## 1T-PtS2 (P-3m1, trigonal), (10-10)-plane biaxial strain: +3%, cell clamped out of plane
SCAN+rVV10 results
E_strain: 15.59 meV/atom
mean in-plane stress (negative in compression): 3.688 GPa

## Na2LiRhH6 (P-3m1), +1.6% biaxial strain in the (0001) plane
AM05 results
E_strain: 0.801 meV/atom
mean in-plane stress (negative in compression): 0.835 GPa

## N2 O1 Zr2 (I4/mmm, tetragonal), (001)-plane biaxial strain: +1.6%, cell clamped out of plane
DFT-PBEsol results
E_strain: 8.573 meV/atom
mean in-plane stress (negative in compression): 4.859 GPa

## B2 P1 Sb1 (R3m, rhombohedral), +1.5% (11-20) biaxial strain
DFT-r2SCAN results
E_strain: 6.563 meV/atom
mean in-plane stress (negative in compression): 4.691 GPa